DFT results

Se-site Te in free-standing 1T-ZrSe2 single layer by r²SCAN+rVV10 with spin–orbit coupling (remark: such values missed their lab check) => (2+/0) charge transition level above the VBM -0.56 eV, (2+/0) charge transition level below the CBM 1.25 eV, (+2/0) charge transition level relative to the vacuum level -6.40 eV
anatase TiO2 with 1 Zr for Ti in 8 formula units, (001) film at +2% biaxial strain, space group P2, the ideal anatase cell's axes a ≤ b by DFT (PBEsol) (remark: not checked against measurements; the cell is polar, so this may be a frozen ferroelectric's response; includes local shifts around the defects) => ionic polarisation (point-charge model, formal valences) 2.4 μC/cm²
amorphous In-Zn-O with In:Zn = 1:3, Zn atom (bonded to 4 O; to 5 O without the defect; 2.45 Å from the defect) at an O vacancy (charge +2; the missing O was bonded to 2 In and 2 Zn; nearest metals Zn at 1.8 Å, Zn at 2.4 Å, In at 2.6 Å, Zn at 2.6 Å and In at 2.7 Å) by DFT (r2SCAN) (remark: such values missed their lab check; a learned potential made the glass) => C_Q (e²qQ/h) of ⁶⁷Zn 21.5 MHz, EFG tensor asymmetry 0.46
the Σ3 (55-1)/(117)[1-10] asymmetric tilt grain boundary in fluorite NiSi2 by r²SCAN + Landauer transport (remark: this method missed its lab check on pure metals' clean boundaries; may not be converged) => area-normalized resistance 3.79 fΩ m², average reflection probability R for electrons incident from the (55-1) grain 67.7 %, average reflection probability R for electrons incident from the (117) grain 66.1 %, ballistic Landauer conductance per unit area 0.1764 ×10¹⁵ S/m²
formation of NH2* and OH* from NH3* and O* on the Si-terminated (011) facet of MnP-type RhSi (b < a < c setting) by r²SCAN+rVV10//rev-vdW-DF2 (remark: not checked against measurements) => ΔE_rxn (species adsorbed separately) -1.21 eV
Ru(0001) with 1 ML of H in fcc sites, surface Ru atom (bonded to 4 H and 9 Ru; 0.1 Å above the adsorbate-free surface's top heavy atom) beside intact adsorbed NH2, surface coverage 0.99 nm⁻² by r²SCAN+rVV10 (remark: at best metastable, as a reacted form is lower; a bond of the surface opens) => minimum Ru–H bond length 1.60 Å, maximum Ru–H bond length 1.81 Å, length of the shortest ruthenium–ruthenium bond 2.72 Å, Ru-Ru bond length (max) 2.73 Å
polar orthorhombic (Pca21) ZrO2 with Sr on 3.12% of the cation sites and compensating vacancies on 1.56% of the O sites, (111) film at -2% biaxial strain, one quasi-random Zr31SrO63 cell, single domain, axis 1 the long one and 3 along the polarization as counted from fluorite by DFT (r2SCAN) (remark: not checked against measurements) => e33 piezoelectric coefficient -1.97 C/m2, e31 piezoelectric coefficient -1.38 C/m2, e32 piezoelectric coefficient -2.20 C/m2, e15 piezoelectric coefficient -0.20 C/m2, e24 piezoelectric coefficient 0.70 C/m2
F-modified Si(100) (10.2 F atoms/nm² added to the clean p(2×2) buckled-dimer surface), recoil ejection of SiF2 from the surface, entire SiF2 fragment knocked perpendicularly away from the surface, initially held by 2 Si–Si bonds with its Si atom 1.49 Å lower than the highest atom, lateral cell area 1.18 nm², 0 K by HSE06 on r²SCAN geometries (remark: the same calculation in r2SCAN missed its lab check on differences between elements' cohesive energies) => energy required to fully detach neutral SiF2 without re-optimisation of either fragment 3.34 eV
LaRuSi2 (P2_1/m), structure optimized with r2SCAN, axes chosen so that c > a > b by DFT (r2SCAN) => resistivity scaling figure of merit ρλ (constant-λ approximation, from orientation-averaged σ) 20.7 ×10⁻¹⁶ Ω m²
a-InGaZnO (In:Ga:Zn = 1:3:6), Ga atom (bonded to 4 O at 1.84 to 1.88 Å), melt-quench model no. 3, without defects by DFT (r2SCAN) (remark: such values missed their lab check; a learned potential made the glass) => C_Q (e²qQ/h) of ⁷¹Ga 11.1 MHz, EFG tensor asymmetry 0.87
amorphous In-Ga-Zn oxide (In:Ga:Zn = 1:4:1), O atom (neighbours Ga at 1.87 Å (which has 4 O), Ga at 1.89 Å (3 O), Ga at 2.00 Å (4 O); 2.84 Å from the defect) at an O vacancy (charge +1; the missing O was bonded to 3 Ga; nearest metals Ga at 1.7 Å, Ga at 1.9 Å, Ga at 2.6 Å, Zn at 3.4 Å and Ga at 3.4 Å) by DFT (r2SCAN) (remark: a learned potential made the glass; this form is never the stable one in HSE06) => s-like net spin within the atom's PAW radius 0.007 electrons, p spin population ρ_p inside the atom's PAW sphere 0.089 electrons
elementary step Mo(H2O)(NH)* → Mo(NH)* + H2O* on the Mo/N termination of β-Mo2N(001) by harmonic transition-state theory on RPBE//rev-vdW-DF2 (remark: the program warned about an electronic state) => log10 of the site-normalized backward rate constant in s⁻¹ at unit coverages, 300 °C 10.1
4H-SiC, complex of the C self-interstitial and a N interstitial, 4H structure, charge state -1, defect point group C1 by RPBE at r²SCAN's lattice => N-C bond distance at the defect site 1.454 Å, average distance between the defect C atom and 2 neighboring C atoms 1.530 Å
amorphous SiO2 with 4.1 OH per 100 Å² of surface, reaction [C11H19O2]* + Ru(EtCp)2 → EtCp* + [C11H19O2]Ru(EtCp) (Ru(EtCp)2 = bis(ethylcyclopentadienyl)ruthenium) at a full inhibitor layer of 2,2,6,6-tetramethyl-3,5-heptanedione (enol) (bound by Hthd + OH* → C11H19O2* + H2O; 1.4 per nm²), supercell area 1.45 nm², p_gas = 10 Pa by transition-state theory on HSE06-D3(BJ)//r²SCAN+rVV10 (remark: not checked against measurements; a structure isn't fully relaxed; from a constrained structure, not a true saddle; one patch of a glass that a learned potential made; the final products' energy is unknown; the reference layer relaxed to a lower form; the slab has a lower form; with estimated vibrations) => lg(r_net / s⁻¹) per site, competing pathways excluded, T = 150 °C -97.6, lg(r_net / s⁻¹) per site, competing pathways excluded, T = 250 °C -79.6, lg(r_net / s⁻¹) per site, competing pathways excluded, T = 350 °C -67.3
a-InGaZnO (In:Ga:Zn = 1:3:2), O atom (bonded to 1 In and 2 Ga; 3.21 Å from the defect) at an O vacancy (charge 0; the missing O was bonded to 1 In and 2 Ga; nearest metals Ga at 1.5 Å, Ga at 1.6 Å, In at 2.7 Å, Zn at 3.3 Å and In at 3.5 Å) by DFT (r2SCAN) (remark: not checked against measurements; a learned potential made the glass; with the core hole its sign may differ) => initial-state O 1s core-level binding energy shift relative to the O average in the defect-free film 0.05 eV, defect-induced initial-state shift in the O 1s binding energy of the same atom -0.20 eV
rutile TiO2 with 2 Al_Ti and 1 V_O per 8-f.u. cell, epitaxial (101) film at a biaxial strain of +2%, most stable of the arrangements tested, P1 structure by DFT (PBEsol) (remark: not checked against measurements) => lowest Γ-point optical phonon frequency (23-atom cell, no LO-TO splitting) 85 cm^-1, ω_max(Γ) (optical modes, 23-atom cell, no LO-TO splitting) 838 cm^-1
hydroxylated (111) facet of bixbyite-structured In2O3 with 3.4 bridged OH groups/nm², band of the antisymmetric deformation of CH3 bonded to Si (6 modes per cell) at the reacting site after the step O-H* + SiMe3(NMe2) → O-SiMe3* + HNMe2, cell area 1.8 nm² by r²SCAN+rVV10 (remark: not checked against measurements; noisy force constants; the product may have lower forms) => out-of-plane IR intensity per cell 7.2 km/mol
O vacancy with added H near the amorphous SiO2/amorphous InGaZnO4 interface (model 2), 3.4 angstroms inside the InGaZnO4 (amorphous) from interface 2 by DFT (r2SCAN) (remark: one site in one model; the passivant doesn't stay bonded at the defect; includes a wider rearrangement of the stack; not checked against measurements) => dissociation energy for release of a free H atom, defect charge q = +1 in both initial and final states 3.61 eV, energy required to remove the H atom to a free atom, with the Fermi level at the CBM of amorphous InGaZnO4 3.35 eV
the reaction 5/2 Mo(s) + CH3OH(g) → Mo2C(s) + 1/2 MoO2(s) + 2 H2(g) by optB88-vdW//rev-vdW-DF2 (remark: not checked against measurements) => reaction energy without zero-point or thermal corrections -1.53 eV, Gibbs free energy of reaction at 200 °C and 1 bar partial pressure of each gas -2.25 eV, Gibbs free energy of reaction at 300 °C and 1 bar partial pressure of each gas -2.31 eV, Gibbs free energy of reaction at 400 °C and 1 bar partial pressure of each gas -2.38 eV
amorphous Al2O3 with 7.2 OH per nm², MoCl5 adsorbed on a full inhibitor layer of phenol (bound by phenol + OH* → C6H5O* + H2O; 3.6 per nm²), less one molecule per cell,, 1.11 nm² cell by transition-state theory on HSE06-D3(BJ)//r²SCAN+rVV10 (remark: not checked against measurements; one patch of a glass that a learned potential made; the slab has a lower form; with estimated vibrations) => Arrhenius activation energy for molecular desorption (400 °C) 1.50 eV, log10 of the rate coefficient for molecular desorption in s⁻¹ at 250 °C 3.1, log10 of the rate coefficient for molecular desorption in s⁻¹ at 400 °C 6.4, log10 of the rate coefficient for molecular desorption in s⁻¹ at 550 °C 8.4
NiAl (Pm-3m), S_i migration, at the highest-energy saddle point for 3D diffusion, S coordinated by 2 Ni and 3 Al by DFT (r2SCAN) => minimum S-Ni distance 2.03 Å, minimum S-Al distance 2.09 Å, distance from S to the nearest ideal Al lattice site 1.40 Å, S hop length 1.34 Å
gaseous Ti(SH)2⁻, doublet, anion of: bis(sulfanyl)titanium by B2GP-PLYP-D3(BJ)//ωB97X-D3(BJ) (remark: a ground state's spin is unsure; spin-contaminated) => ΔE_el(doublet → quartet) 0.09 eV
the aqueous cleavage of the Si-N bond of Si(OSiH3)2(NH2)-NHSiH3 (a cluster model of silicon oxynitride) by F⁻, 3 further explicit waters, etchant at 1 mol/L, associative path by PBE0-D3(BJ)/SMD//B3LYP-D4 (remark: this method missed its lab check) => Gibbs free energy change for forming the third intermediate (adduct) from the isolated reactants at 25 °C 35.6 kJ mol⁻¹, ΔG of adduct intermediate IM4 with respect to the separate reactants at 25 °C 53.2 kJ mol⁻¹, free-energy difference at 25 °C (fifth intermediate, an adduct, minus separated reactants) 64.9 kJ mol⁻¹, Gibbs free energy of TS6 (Si-N bond cleavage) relative to the separated reactants at 25 °C 67.9 kJ mol⁻¹, Gibbs free energy change from the separated reactants to the product complex at 25 °C 12.7 kJ mol⁻¹
NBN adsorbed on Rh(111) by rev-vdW-DF2 => net Bader charge of the adsorbate -0.94 e, Δφ on adsorption at 1.01 nm² per adsorbate 0.00 eV, highest adsorbate normal-mode frequency (harmonic approximation) 1355 cm^-1
originally adsorbate-free NiSi(010) (space group setting Pnma, shortest cell edge b) after an uptake of 7.1 I atoms/nm², reaction 1/2 I2(g) → I(surface), 1.13 nm² surface cell by r²SCAN+rVV10 (remark: not checked against measurements; a rebuilt layer, which a real surface needn't reach; the starting surface has a lower form) => average ΔE of reaction over the coverage range from zero to the present coverage -1.58 eV, mean energy of reaction for raising the coverage from 3.5 per nm² to this value -1.43 eV
the gas-phase dissociation Sn(OMe)4⁻ → Sn(OMe)3 + OCH3⁻ by ωB97M-V//ωB97X-D3(BJ) (remark: not checked against measurements) => 0 K dissociation energy 2.74 eV
bare bixbyite Y2O3(111), reaction Y* + BF3(g) → [1 B in Y's place]* + YF3(g) at a top Y atom (originally bonded to 5 O), 1.94 nm² cell by ωB97M-V//r²SCAN+rVV10 (remark: not checked against measurements) => ΔE_rxn of the conversion 2.66 eV
2H-WSe2 (P6_3/mmc), complex of a Cl-on-Se substitution and a N-on-Se substitution, 2H, expt. lattice, 0 charge state by DFT (r2SCAN) (remark: such values missed their lab check, which had only other elements) => initial-state W 4f core-level binding-energy shift relative to the perfect crystal, averaged over 3 atoms 1.8 Å from the defect center 0.36 eV, initial-state Se 3d core-level binding-energy shift relative to the perfect crystal, averaged over 6 atoms 3.5 Å from the defect center 0.01 eV, initial-state Se 3d core-level binding-energy shift relative to the perfect crystal, averaged over 4 atoms 3.8 Å from the defect center 0.04 eV, initial-state Se 3d core-level binding-energy shift relative to the perfect crystal, averaged over 2 atoms 3.9 Å from the defect center 0.04 eV
the reaction IrH(PF3)* → IrH* + PF3* on Ir(111) by r²SCAN+rVV10//rev-vdW-DF2 (remark: the same calculation in rev-vdW-DF2 missed its lab check; an earlier saddle may be higher) => forward activation barrier from the adsorbed reactant 0.68 eV
reaction CH2FCl(g) → CHFCl(g) + H(g) by r²SCAN-D4//ωB97X-D3(BJ) (remark: not checked against measurements) => dissociation energy at 0 K 3.95 eV
amorphous Ga-Zn-O with Ga:Zn = 1:1, O atom (bonded to 3 Ga; 2.60 Å from the defect) at interstitial H (charge -1; as H on metal; nearest metals Zn at 1.7 Å, Zn at 1.8 Å, Ga at 2.5 Å, Zn at 3.1 Å and Ga at 3.3 Å) by HSE06 on r²SCAN geometries (remark: such values missed their lab check; a learned potential made the glass; usually not the lowest form at this charge) => ¹⁷O quadrupole coupling constant (C_Q) 6.34 MHz
Ca5Ag3 (I4/mcm), structure optimized with r2SCAN by hybrid DFT (HSE06) => ρ₀λ product along a (constant mean free path approximation) 18.8 ×10⁻¹⁶ Ω m², ρλ along the c axis at constant λ 21.3 ×10⁻¹⁶ Ω m², resistivity scaling figure of merit ρλ (constant-λ approximation, from orientation-averaged σ) 19.6 ×10⁻¹⁶ Ω m²